Calculations on one N atom replacing one O atom in amorphous In-Ga-Zn oxide (In:Ga:Zn atomic ratio 1:4:1) (at an O site originally bonded to Ga at 1.88 Å, Ga at 1.89 Å, Ga at 2.00 Å, Fermi level at the conduction band minimum, against ½N2 and ½O2) with HISS (remark: a learned potential made the glass; not checked against measurements, and a related check on crystals missed; a single hole may be bound too weakly; one site in one model; may include the glass's own relaxation) yield a ΔE$_{f}$ (charge 0) of 5.22 eV.
Calculations on the clean m-HfO$_{2}$($\bar{1}$11) surface with an adsorbed Fe_5 cluster (lowest form found, unreacted with the surface) with r²SCAN+rVV10 (remark: this method missed its lab check) yield an energy per metal atom referenced to the bulk phase of the metal of 1.71 eV, a cluster binding energy per atom with respect to atoms in vacuum (> 0 if bound) of 3.17 eV and a fragmentation energy, N → 3 + 2 atoms, both fragments adsorbed of 2.11 eV.
Calculations on the reaction Ta(NH3)* → Ta* + NH3* on N-terminated ε-TaN(10-11) with rev-vdW-DF2 (remark: this method missed its lab check) yield a barrier height from the adsorbed reactant to the transition state of 1.08 eV.
Calculations on body-centered cubic sodium (r2SCAN structure) with HSE06 + Boltzmann transport with a constant mean free path (remark: the same calculation in r2SCAN missed its lab check) yield a low-field Hall coefficient R$_{0}$ at T = 295 K of -2.35 ×10⁻¹⁰ m³/C.
With ωB97M-V//ωB97X-D3(BJ), we obtain for gaseous TaO (name: tantalum monoxide) a Ta 6s weight in the hole orbital created by vertical ionization of 86 %, a Ta 5d weight in the hole orbital created by vertical ionization of 9 %, a fraction of the orbital vacated by vertical ionization not spanned by the occupied free-atom shells of 4 % and an RMS radius of the orbital vacated by vertical ionization of 1.8 Å.
Calculations on the product complex of the vapor-phase ligand redistribution Nb(CH$_{3}$O)$_{5}$ + Si$_{2}$H$_{6}$ → NbH(CH$_{3}$O)$_{4}$ + CH$_{3}$OSiH$_{2}$SiH$_{3}$ (singlet) with PW6B95-D3(BJ)//ωB97X-D3(BJ) (remark: not checked against measurements) yield a relative enthalpy at 298 K (vs. separated reactants) of -9.2 kJ/mol.
With vdW-DF2, we obtain for O atom adsorbed on the clean Ni(100) surface (coverage 1.04 per nm²) a shortest adsorbate–surface O–Ni distance of 1.99 Å.
With PBEsol on HSE06 geometries, we obtain for substitutional Cu in silicon-I (charge -2, spin 1/2, about Cs symmetry, nucleus: Cu with 4 Si at 2.27 to 2.31 Å, part of the defect, 2.31 Å from the atom with the most spin) (remark: transition-metal guests' couplings missed their lab check; much of the isotropic part may be the PAW potential's error; the orbital term is left out, and may be large) a Fermi contact contribution to the ⁶³Cu hyperfine coupling of -5.96 MHz.
With scalar-relativistic r²SCAN, we obtain for an isolated pair of neutral Pd and Pt atoms (lowest electronic state found, spin-unrestricted) a ⟨S²⟩(R = 0.4 Å) of 6.01, a ⟨S²⟩(R = 0.45 Å) of 1.91, a ⟨S²⟩(R = 0.5 Å) of 0.50, a ⟨S²⟩(R = 0.6 Å) of 0.77, a ⟨S²⟩(R = 0.7 Å) of 0.31 and a ⟨S²⟩(R = 0.8 Å) of 2.01.
Calculations on B32 lithium aluminide with TASK (remark: not checked against measurements) yield a spin-summed Fermi surface area of 2.76 Å⁻², a ⟨v$_{F}$⟩ of 4.48 ×10⁵ m/s and an electronic density of states at the Fermi energy, N(E$_{F}$) of 0.0819 states/(eV atom).
Calculations on N migration by the vacancy mechanism in hexagonal La2O3 (space group P-3m1) (path: the lowest for long-range travel within one plane, on O's site, paired with a vacancy of O, charge -1) with DD-r²SCAN (remark: a rival form or path lies close; not checked against measurements) yield a ΔP$_{min}$, lowest principal value of the transition-state elastic dipole tensor less the orientational average of the ground-state one (P > 0 for expansion) of -0.2 eV, a second-largest eigenvalue of the migration dipole tensor P$_{sad}$ − ⟨P$_{gs}$⟩, ground state averaged over its orientations, positive sign for dilation of 2.2 eV and a highest principal value of the activation elastic dipole tensor (saddle point minus orientation-averaged ground state, positive for expansion) of 3.9 eV.
With r²SCAN+rVV10, we obtain for the reaction N-H* + RuO4 → N-RuO3(OH)* on β-Si$_{3}$N$_{4}$(0001) with Si-H and NH surface densities of 6.0 and 6.0 nm⁻² (1.50 nm² cell) (remark: this method missed its lab check on barriers; an electron probably moves on adsorption) an E$_{TS}$ − E$_{IS}$, with the adsorbed state as initial state (IS) of 1.71 eV.
With LAK, we obtain for A15 Nb$_{3}$Te (r2SCAN structure) a ρ₀λ product (constant mean free path approximation) of 13.3 ×10⁻¹⁶ Ω m².
With HSE06, we obtain for an interstitial H2 molecule in amorphous In2O3 (Fermi level at the conduction band minimum, against H2 gas) (remark: a learned potential made the glass; not checked against measurements) a SD of ΔE$_{f}$ over void-adjacent sites (q = 0, no H$_{2}$ dissociation) of 0.06 eV.
Calculations on the reaction Mo(cyclo[CCHCHCHCH])(CO)2(NO)* → Mo(CO)2(NO)* + cyclo[CCHCHCHCH]* on Mo(110) with RPBE//rev-vdW-DF2 (remark: a ligand is bound by another atom than usual; the barrier may be far too high, as the path may not begin at the reactant's lowest pose; DFT didn't follow the whole path) yield a barrier height from the adsorbed reactant to the transition state of 2.25 eV.
With scalar-relativistic Hartree-Fock, we obtain for an isolated neutral Al–Sc atom pair (lowest electronic state found, head-on collision, by centre-of-mass energy) (remark: not checked against measurements) a turning-point distance for a collision energy of 1 eV of 2.193 Å, a turning-point distance for a collision energy of 3 eV of 1.933 Å, a turning-point distance for a collision energy of 10 eV of 1.572 Å, a turning-point distance for a collision energy of 30 eV of 1.241 Å, a turning-point distance for a collision energy of 100 eV of 0.939 Å and a turning-point distance for a collision energy of 300 eV of 0.651 Å.